compound  symmetry  case  theory  result
wurtzite MgSe  P6₃mc  +1.5% biaxial strain in the (11-20) plane, other dimensions held  BEEF-vdW  elastic strain energy 3.677 meV per atom; ⟨σ∥⟩ (tension positive) 1.434 GPa
trigonal InGa₄AlSb₆  P3m1  -4.5% uniaxial strain along [11-20]  AM05  elastic strain energy 14.78 meV per atom; tension-positive uniaxial stress -3.654 GPa
AgHg2InSe4  I-42m  -3% biaxial strain in the (001) plane, other dimensions held  LDA  elastic strain energy 21.31 meV per atom; ⟨σ∥⟩ (tension positive) -4.323 GPa
orthorhombic LaPd₄Zn  Cmmm  -4.5% biaxial strain in the (100) plane, other dimensions held  PET-OMat-S (machine-learned potential)  elastic strain energy 73.29 meV per atom; ⟨σ∥⟩ (tension positive) -15.89 GPa
cubic HgTe  F4̄3m  +1.5% biaxial strain in the (110) plane  Stillinger-Weber (force field)  elastic strain energy 2.973 meV per atom; ⟨σ∥⟩ (tension positive) 0.937 GPa
ScInN2  Pmmn  -2% uniaxial strain along [001]  PBEsol  elastic strain energy 4.692 meV per atom; tension-positive uniaxial stress -6.238 GPa
monoclinic Na₂MgZrSe₄  P2/m  -0.5% biaxial strain in the (010) plane  r2SCAN  elastic strain energy 0.339 meV per atom; ⟨σ∥⟩ (tension positive) -0.474 GPa
SiC  I212121  -0.5% biaxial strain in the (001) plane  PET-OMAD-S (machine-learned potential)  elastic strain energy 0.501 meV per atom; ⟨σ∥⟩ (tension positive) -1.485 GPa
tetragonal MgZnO₂  I4₁/amd  -2.4% uniaxial strain along [001]  rigid-ion Morse (force field)  elastic strain energy 4.744 meV per atom; tension-positive uniaxial stress -7.153 GPa
Cs2RbTlCl4  I4/mmm  -1% uniaxial strain along [001]  PBEsol+D3(BJ)  elastic strain energy 0.616 meV per atom; tension-positive uniaxial stress -0.554 GPa
tetragonal CaCuTeF  P4/nmm  +1.5% biaxial strain in the (001) plane  LDA  elastic strain energy 2.385 meV per atom; ⟨σ∥⟩ (tension positive) 1.391 GPa
CdGaSbSe  R3m  -3% biaxial strain in the (0001) plane  MS-PBEl  elastic strain energy 16.39 meV per atom; ⟨σ∥⟩ (tension positive) -3.106 GPa
rhombohedral CdCN₂  R3̄m  -0.75% uniaxial strain along [1-100]  PBEsol  elastic strain energy 0.216 meV per atom; tension-positive uniaxial stress -0.611 GPa
orthorhombic Ga₃Al₂AsSb₄  Imm2  -1.5% uniaxial strain along [010]  r2SCAN  elastic strain energy 1.840 meV per atom; tension-positive uniaxial stress -1.428 GPa
tetragonal AlAsO₄  I4̄  +3% biaxial strain in the (001) plane  CHGNet 0.3.0 (machine-learned potential)  elastic strain energy 3.120 meV per atom; ⟨σ∥⟩ (tension positive) 1.006 GPa
monoclinic Y₂In₂Se₅S  Cm  -1.5% uniaxial strain along [001]  r2SCAN+D3(BJ)-ATM  elastic strain energy 1.186 meV per atom; tension-positive uniaxial stress -0.882 GPa